Simulation summary

[r2SCAN+rVV10] amorphous SiO2 with 4.1 OH per nm², reaction C5H9O2* + H2 → tBuCOOH + H* at a full inhibitor layer of pivalic acid (bound by tBuCOOH + OH* → C5H9O2* + H2O; 2.8 per nm²), 1.45 nm² cell (remark: one patch of a glass that a learned potential made; the slab has a lower form): length of the new H-Si bond in the product = 1.46 angstrom
[rev-vdW-DF2] decomposition of adsorbed CH3C(O)CC(CH3)O to adsorbed CH3C(C)O and adsorbed CH3CO on the Ir(111) surface (remark: this method missed its lab check): transition-state energy relative to the adsorbed reactant = 0.73 eV
[r2SCAN+rVV10 on rescaled rev-vdW-DF2 geometries] substitutional Br at a site 4.5 Å below the Ti(0001) surface (remark: the same calculation in rev-vdW-DF2 missed its lab check on pure metals; magnetic, but relaxed without spin): Br-for-Ti substitutional energy with μ(Br) = E(HBr, gas) − ½E(H2, gas) and μ(Ti) = E(solid Ti) per atom = 0.99 eV
[PBEsol] substitutional Si on the Al site at the metastable variant of the Σ5 (310)[001] symmetric tilt grain boundary in θ-CuAl2, solute concentration at the boundary of 1 atom/0.91 nm² (remark: not checked against measurements): E_seg at the most stable segregation site, relative to a substitutional site in bulk CuAl2 (negative if bound) = -0.32 eV
[HISS] Cl on O's site in amorphous InGaZnO4, at an O site originally bonded to Ga at 1.83 Å, Ga at 1.85 Å, Zn at 1.96 Å, Fermi level at the conduction band minimum, against ½Cl2 and ½O2 (remark: a learned potential made the glass; not checked against measurements; one site in one model): E_f (q = +1) = 2.42 eV
[PBEsol] wurtzite AlN with Sr on 8.33% of the cation sites and Si on 8.33% of the cation sites, stress-free, one quasi-random Al40Sr4Si4N48 cell, single domain (remark: the same calculation in r2SCAN+rVV10 missed its lab check): piezoelectric charge coefficient (d33) = 6.1 pm/V, piezoelectric charge coefficient (d31) = -2.6 pm/V, piezoelectric charge coefficient (d15) = -4.7 pm/V, clamped-film piezoelectric coefficient d33,f along c = 4.31 pm/V
[HSE06] triclinic ordered Hf0.5Zr0.5O2 (P-1), Na substituting for Hf (Na_Hf), ordered alloy: d_min(Na–O), q = -3 = 2.19 angstrom, Na dopant offset from the lattice site at q = -3 = 0.07 angstrom
[PBE0-D4//rev-vdW-DF2] solid Ga2(C4H7O3)2(Me)4 (C4H7O3 has SMILES COC(=O)C(C)[O-]), P21/c phase, molecular solid, 2 formula units in each primitive cell (remark: the same calculation in rev-vdW-DF2 missed its lab check on differences between like compounds; melting and decomposition are ignored; this method overstates metal-organics' vapor pressures, on average over tenfold): log10 vapour pressure (Pa) at 25 °C = -2.5, log10 vapour pressure (Pa) at 75 °C = 0.6, log10 vapour pressure (Pa) at 125 °C = 3.0, log10 vapour pressure (Pa) at 175 °C = 4.8, T_sub at a vapor pressure of 1 Torr = 378 K
[HSE06] Si monovacancy near the interface between Si3N4 and Si(001), 3.8 Å into the Si from interface 2, at a site bonded to 4 Si (remark: one site in one model; includes a wider rearrangement of the stack; this method missed its lab check): defect level (0/-1) above EV of silicon = 0.68 eV, depth of the (0/-1) transition level below the Si conduction band edge = 0.45 eV, 0/-1 CTL referenced to the VBM of amorphous Si3N4 = 2.08 eV, EC − Et (0/-1, a-Si3N4) = 2.36 eV
[r2SCAN + SOC] B27 TiSi (remark: not checked against measurements): spin-summed Fermi surface area = 9.71 Å⁻², average Fermi velocity = 3.90 ×10⁵ m/s, density of states at the Fermi level = 0.236 states/(eV atom)
[transition-state theory on rev-vdW-DF2//r2SCAN+rVV10 (no better than guessing on published processes)] bare W(110) versus amorphous Si3N4 with surface densities of 4.3 nm⁻² NH2 and 4.3 nm⁻² NH, initial uptake of MoCl5 after the inhibitor aniline (100 Pa; a layer with a one-molecule gap in each cell wherever it stays), gas-phase precursor at a pressure of 10 Pa (remark: this method missed its lab check on sticking probabilities; first steps on ideal surfaces, not a film's selectivity; one patch of a glass that a learned potential made; the slab has a lower form; this approach missed its lab check on selectivity; uptake on Si3N4 may be too high; uptake on W(110) may be too high): log10(R_W(110)/R_Si3N4) for uptake at 250 °C = 0.0, log10(R_W(110)/R_Si3N4) for uptake at 400 °C = 0.5
[r2SCAN+rVV10] hexagonal BN (P6_3/mmc), mode I cleavage on (0001), hexagonal layered crystal, split across a 3.26 Å gap between atomic planes, exposing boron and nitrogen on each side: longitudinal elastic constant normal to the plane = 37 GPa